[r2SCAN] beta-N4Si3, defect pair of silicon-site magnesium and silicon-site phosphorus, charge -1 (remark: such values missed their lab check): initial-state N 1s core-level binding energy shift relative to the pristine crystal for an atom 1.0 Å from the defect center = -0.98 eV, initial-state N 1s core-level binding energy shift relative to the pristine crystal for an atom 2.2 Å from the defect center = 0.53 eV, initial-state N 1s core-level binding energy shift relative to the pristine crystal for an atom 2.3 Å from the defect center = 0.40 eV, initial-state N 1s core-level binding-energy shift relative to the perfect crystal (single atom 2.4 Å from the defect center, lower value of the 2 inequivalent sites at that distance) = -2.22 eV, N 1s BE shift vs. defect-free bulk in the initial-state approximation (single atom 2.4 Å from the defect centre, higher-valued of 2 environments at this distance) = -2.10 eV, initial-state N 1s core-level binding energy shift relative to the pristine crystal for an atom 3.0 Å from the defect center = 0.40 eV